Computed values

1. RP-structured Ca₂TiO₄, Pbca, epitaxial (001) film, biaxial strain -2%: DD-PBE0 on r2SCAN+rVV10 geometries (remark: not checked against measurements) theoretical energy gap 4.4 eV
2. aqueous conversion of [Cu(C2H3O2)2(H2O)3] (square pyramidal, doublet, ligand bound by 2 carboxyl O) to [Cu(C2H3O2)2(H2O)2] (square pyramidal, doublet, ligand bound by 3 carboxyl O), balanced by liquid water; ligand, in any protonation state: acetate: LC-ωPBE-D3(BJ)/SMD//B3LYP-D4 with no outer waters (remark: not checked against measurements) standard Gibbs energy change (ΔG°, 25 °C) -5.0 kJ/mol